Simulation summary

Calculations on ordered In0.25Al0.75P0.75As0.25 (space group Amm2, No. 38) with r²SCAN yield an a-axis length of 3.974 Å, a cell parameter along the b axis of 7.984 Å and a lattice parameter c of 11.26 Å.
With OFR2, we obtain for Al at the Zn position (Al_Zn) in Ni2Se4Zn (space group I41/amd, No. 141) (1 in 4) (remark: doubtful: it includes the strain energy of another functional's geometry) an energy of substitution of -0.41 eV.
With PBEsol, we obtain for Fe4GaV3 (space group Pmmm, No. 47) a ΔHf of -0.24 eV per atom.
Calculations on Bi2F2OS(110) (space group Pmc21, No. 26) (10.3 Å film) with PBEsol yield a theoretical E_gap of 2.38 eV.
Calculations on AsSbSr3 (space group Pmmn, No. 59) with PBEsol yield a hole eff. mass (directional harmonic avg.) of 0.808 m_e, a modulus of rigidity (Hill average) of 20.74 GPa, a Young's modulus E in the Hill approximation of 51.97 GPa, a Poisson's ratio (Hill) of 0.253 and a longitudinal acoustic velocity (polycrystalline average) of 3.765 km/s.
Calculations on CoIrNi2Sc4(11-20) (space group R-3m, No. 166) (11.1 Å film) with r²SCAN+rVV10 yield a surface energy σ of 1.86 J/m2.
With r²SCAN+D3(BJ)-ATM, we obtain for ordered In0.875Ga0.125As0.5Sb0.5 (space group Pm, No. 6) a theoretical energy gap between occupied and unoccupied states of 0.000 eV.
With r²SCAN+SOC, we obtain for As2Cu2LaSr(11-20) (space group P-3m1, No. 164) (4.2 Å film) (remark: doubtful: it includes the strain energy of another functional's geometry) a surface energy σ of 1.08 J/m2.
Calculations on a neutral Al vacancy (site 5 of 6) in GaAl6Sb7 (space group R3m) (42-atom cell) with GAM yield a theoretical energy gap between occupied and unoccupied states of 0.000 eV.
Calculations on NiO4Zn3 (space group Cmmm, No. 65) with MACE-MPA-0 (machine-learned potential) (remark: not the ground state) yield a modulus of rigidity (Hill average) of 76.29 GPa, a Young's modulus E in the Hill approximation of 201.9 GPa, an ω_max(Γ) of the simulation cell of 505.3 1/cm, a Poisson's ratio (Hill) of 0.324, a longitudinal acoustic velocity (polycrystalline average) of 6.654 km/s and a polycrystalline transverse sound velocity of 3.399 km/s.
Calculations on Bi substituting for Ca in BaCaGe (space group Pnma) (1 in 8) with MACE-MPA-0 (machine-learned potential) yield an energy of substitution of 0.42 eV.
Calculations on a neutral La-on-Y antisite in LaYGaAl (space group F-43m) (32-atom cell) with r²SCAN yield a DOS near EF (about ±0.4 eV) of 0.438 states/eV per atom.